Calculated properties

We ran DFT-PBEsol on TaNb2Ru9 (P-3m1) (-0.8% biaxial strain in the (10-10) plane) and found that its c is 6.620 Å, its density is 12.49 g/cm^3, its mean nearest-neighbour (NN) spacing is 2.701 Å, its d_min(Nb–first shell) is 2.701 Å, its longest Nb–X distance (X = first-shell neighbor) is 2.730 Å and its strain along the (10-10) plane normal is 0.611 %.